Simulation summary

tetragonal ZrPt2In intermetallic (P4/mmm, #123) | HSE06 (remark: doubtful: it includes the strain energy of another functional's geometry) | energy difference ΔE with respect to the Fm-3m ordered configuration 175.7 meV atom⁻¹
tetragonal HfCo2Sn intermetallic (P4/mmm, #123) | PBEsol | energy difference ΔE with respect to the Fm-3m ordered configuration 166.5 meV atom⁻¹
MgPd2Zn (Pm-3m) | MS0 (remark: doubtful: it includes the strain energy of another functional's geometry) | energy difference ΔE with respect to the Fm-3m ordered configuration 6.249 meV atom⁻¹
cubic HgSnBi2 intermetallic (Pm-3m, #221) | LDA (remark: doubtful: it includes the strain energy of another functional's geometry) | energy difference ΔE with respect to the Fm-3m ordered configuration 32.36 meV atom⁻¹
tetragonal MgNi2Ga intermetallic (P4/mmm, #123) | PBEsol (remark: doubtful) | energy difference ΔE with respect to the Fm-3m ordered configuration 8.226 meV atom⁻¹
tetragonal cesium cadmium zinc fluoride Cs2CdZnF6 (P4/mmm, #123), P4/mmm-type order, 33% pairs of dissimilar atoms | r2SCAN | energy difference ΔE with respect to the Fm-3m ordered configuration 15.53 meV atom⁻¹
tetragonal SFMO (Sr2FeMoO6) (P4/mmm, #123), P4/mmm-type order, 33% pairs of dissimilar atoms | BEEF-vdW (remark: doubtful: it includes the strain energy of another functional's geometry) | energy difference ΔE with respect to the Fm-3m ordered configuration 29.85 meV atom⁻¹
tetragonal magnesium hexafluorozirconate (MgZrF6) (P4/mmm, #123), P4/mmm-type order, 33% pairs of dissimilar atoms | HISS (remark: doubtful: it includes the strain energy of another functional's geometry) | energy difference ΔE with respect to the Fm-3m ordered configuration 294.5 meV atom⁻¹
Pd2AuTl (Pm-3m) | SCAN (remark: doubtful: it includes the strain energy of another functional's geometry) | energy difference ΔE with respect to the Fm-3m ordered configuration 38.83 meV atom⁻¹
tetragonal barium titanium tin oxide Ba2TiSnO6 (P4/mmm, #123), P4/mmm-type order, 33% pairs of dissimilar atoms | r2SCAN0 (remark: doubtful: it includes the strain energy of another functional's geometry) | energy difference ΔE with respect to the Fm-3m ordered configuration 11.48 meV atom⁻¹
RbK2P (Pm-3m) | LDA (remark: doubtful: it includes the strain energy of another functional's geometry) | energy difference ΔE with respect to the Fm-3m ordered configuration 207.9 meV atom⁻¹
FeRh2In (P4/mmm), P4/mmm order with 67% unlike pairs | RPA@PBEsol (remark: doubtful: it includes the strain energy of another functional's geometry) | energy difference ΔE with respect to the Fm-3m ordered configuration 44.29 meV atom⁻¹
Ba2CoOsO6 (P4/mmm), P4/mmm order with 67% unlike pairs | PET-OMat-S (machine-learned potential) | energy difference ΔE with respect to the Fm-3m ordered configuration 51.80 meV atom⁻¹
tetragonal Pt6AlIn intermetallic (P4/mmm, #123), P4/mmm-type order, 67% pairs of dissimilar atoms | AM05 (remark: doubtful: it includes the strain energy of another functional's geometry) | energy difference ΔE with respect to the Fm-3m ordered configuration -12.42 meV atom⁻¹
tetragonal barium ruthenium niobium oxide Ba2RuNbO6 (P4/mmm, #123), P4/mmm-type order, 67% pairs of dissimilar atoms | PBEsol (remark: doubtful) | energy difference ΔE with respect to the Fm-3m ordered configuration 15.67 meV atom⁻¹
Fe6PtNi (P4/mmm), P4/mmm order with 33% unlike pairs | PBEsol (remark: doubtful: the cells may differ in a second way, such as a distortion that only some of them made, so their differences needn't come from the stated change) | energy difference ΔE with respect to the Fm-3m ordered configuration -20.45 meV atom⁻¹